Computed values

NaReO4 (I41/a) by DFT (r2SCAN) => highest polar LO phonon frequency 968 1/cm
La3BiO7 (Cmcm) by DFT (r2SCAN) => highest polar LO phonon frequency 614 1/cm
Mg2MnSc2S6 (C2/m) by r²SCAN and HSE06 => highest polar LO phonon frequency 404 1/cm
Y2HfO5 (Pnma) by DFT (r2SCAN) => highest polar LO phonon frequency 771 1/cm
cesium tetrachloropalladate(II) (P4/mmm) by r²SCAN and r²SCAN+rVV10 => highest polar LO phonon frequency 326 1/cm
BaSrMgBi2 (Cmc21) by r²SCAN and r²SCAN+rVV10 => highest polar LO phonon frequency 239 1/cm
Ca2LuNbO6 (P21/c) by DFT (r2SCAN) => highest polar LO phonon frequency 726 1/cm
CoSO4·H2O (C2/c) by r²SCAN+U and HSE06 => highest polar LO phonon frequency 3432 1/cm